First-principles data

Task: estimate the r2SCAN result for a Nᵢ center in Al₃Lu [Pm-3m].
Answer: relaxation volume (216-site supercell) 6.5 Å³, distance from the defect atom to the nearest Al atom 2.03 Å and Bader charge of the N defect atom -2.68 e

Q: What does HSE06 give for the Ge_{Al}-Nᵢ complex in wurtzite AlN (lowest formation energy configuration for each q) (remark: not checked against measurements)?
A: The relaxation volume (charge 0) is 10.5 Å³, the slope of the formation energy with tensile biaxial strain in the (001) plane (charge 0) is -257 meV/%, the slope of the formation energy with tensile strain under uniaxial stress along [100] (charge 0, minimum over orientations) is -134 meV/% and the slope of the formation energy with tensile strain under uniaxial stress along [100] (charge 0, maximum over orientations) is -6 meV/%.

Task: estimate the HSE06 result for a Ptᵢ center in monoclinic Ga₂O₃ (most stable configuration on the diffusion path) (remark: a rival form or path lies close; not checked against measurements).
Answer: relaxation volume (charge +2, Fermi level at the valence band top) 18.8 Å³ and relaxation volume (charge +2, Fermi level at the conduction band bottom) 33.7 Å³

Q: What does HSE06 give for interstitial P in alpha-Al2O3 [R-3c] (in the lowest form on its migration path) (remark: a rival form or path lies close; not checked against measurements)?
A: The relaxation volume (charge -1, Fermi level at the valence band top) is 24.0 Å³ and the relaxation volume (charge -1, Fermi level at the conduction band bottom) is 15.8 Å³.